First-principles data

Task: estimate the DFT (LDA) result for GaIn$_{2}$Ni$_{9}$N$_{3}$ (P$\bar{3}$m1) (remark: doubtful: it includes the strain energy of another functional's geometry).
Answer: formation energy -0.34 eV/atom

Task: estimate the DFT-PBEsol result for Mg$_{3}$Ir$_{4}$Si (I4/mmm).
Answer: volume 13.9 Å³/atom